When TlCsO2 in #166 is calculated with r²SCAN, the lightest principal electron mass is 0.33 m_e, the m*_e along the heaviest axis is 0.36 m_e, the electron density-of-states effective mass is 0.33 m_e, the CB to CB+1 separation ΔE at the CBM k-point is 3.49 eV, the closest approach in energy of the next band to the lowest conduction band in the vicinity of the CBM is 3.41 eV and the m_h* along the lightest direction is 2.00 m_e.